Computed values

| Crystal | Method | Remark | Decadic logarithm of the fraction of reactive collisions in the infinite-pressure limit at 100 °C | Decadic logarithm of the fraction of reactive collisions in the infinite-pressure limit at 200 °C | Decadic logarithm of the fraction of reactive collisions in the infinite-pressure limit at 300 °C | Decadic logarithm of the fraction of reactive collisions in the infinite-pressure limit at 400 °C |
|---|---|---|---|---|---|---|
| the gas-phase insertion Ti(N(CH3)2)2Cl2 + SiF2 → Ti(N(CH3)2)2(SiClF2)Cl | transition-state theory with Eckart tunneling on ωB97M-V//ωB97X-D3(BJ) | this method missed its lab check on rates; a lower saddle may exist; overstated, as the saddle lies below the reactants; may be far slower at low pressure | -4.0 | -4.4 | -4.7 | -4.9 |